First-principles data

Crystal  Space group  Case  Theory  Remark  Result
Li2IrSb  F-43m  -  SevenNet-0 (machine-learned potential)  without LO-TO splitting  ω_max(Γ) 344 1/cm
AgCu3Sr2Te4  C222  -  optPBE-vdW  -  V/N 26 Å^3/atom
IrPdCuAl  F-43m  +1% uniaxial strain along [110], other dimensions held  LAK  -  DOS within ~0.2 eV of EF 0.358 states/eV per atom; mean magnitude of the group velocity on the Fermi surface 5.773 10⁵ m/s
zircon-type VLuO4  -  -1% uniaxial deformation along [110]  HSE06+BSE  doubtful  binding energy Eb of the lowest-energy direct exciton 1.028 eV; BSE refractive index at 589 nm 2.199